Within HSE06 hybrid DFT, Si on Al's site next to a vacancy of N in wurtzite AlN (P63mc) (charge -3, spin 1/2, about Cs symmetry, nucleus: N with 4 Al at 1.88 to 1.93 Å, 3.8 Å from the atom with the most spin, mean of 2 alike) is found to have an isotropic ¹⁴N hfcc of 11.1 MHz, a dipolar hyperfine coupling T of ¹⁴N (A∥ = A_iso + 2T) of 1.56 MHz, an e²Qq/h (¹⁴N) of 0.07 MHz, a net unpaired spin inside the atomic Voronoi polyhedron of 0.034 electrons, a spin-up minus spin-down s occupation in the atom's PAW sphere of 0.004 electrons and a p-orbital spin population in the atom's PAW sphere of 0.019 electrons.
Nb replacing Ga in hexagonal GaN (charge 0, spin 1, about C3v symmetry, nucleus: N with 3 Ga at 1.93 Å and 1 Nb at 2.16 Å, 2.16 Å from the atom with the most spin) was studied in PBEsol on HSE06 geometries, where its isotropic ¹⁴N hfcc equals -2.50 MHz, its dipolar hyperfine coupling T of ¹⁴N (A∥ = A_iso + 2T) equals -0.59 MHz, its e²Qq/h (¹⁴N) equals -0.97 MHz and its net unpaired spin inside the atomic Voronoi polyhedron equals 0.073 electrons.
Within HSE06 hybrid DFT, a N-on-B antisite paired with a N-on-B antisite in h-BN (at the measured lattice, charge -1, spin 1/2, about C1 symmetry, nucleus: N with 2 N at 1.42 Å, part of the defect and with the most spin) (remark: a lower, rearranged state exists) is found to have an isotropic ¹⁴N hfcc of 49.5 MHz, a dipolar hyperfine coupling T of ¹⁴N (A∥ = A_iso + 2T) of 35.4 MHz, an e²Qq/h (¹⁴N) of 5.03 MHz, an asymmetry of the EFG tensor of 0.26, a net unpaired spin inside the atomic Voronoi polyhedron of 0.575 electrons and a spin-up minus spin-down s occupation in the atom's PAW sphere of 0.024 electrons.
Mg replacing Si paired with O at an interstitial site in β-Si₃N₄ (charge -1, spin 1/2, about Cs symmetry, nucleus: N with 1 O at 1.34 Å, 2 Si at 1.79 Å and 1 Mg at 2.22 Å, 1.34 Å from the atom with the most spin) was studied in HSE06 hybrid DFT, where its isotropic ¹⁴N hfcc equals 14.8 MHz, its dipolar hyperfine coupling T of ¹⁴N (A∥ = A_iso + 2T) equals 14.8 MHz, its e²Qq/h (¹⁴N) equals 4.29 MHz, its asymmetry of the EFG tensor equals 0.04, its net unpaired spin inside the atomic Voronoi polyhedron equals 0.270 electrons and its spin-up minus spin-down s occupation in the atom's PAW sphere equals 0.008 electrons.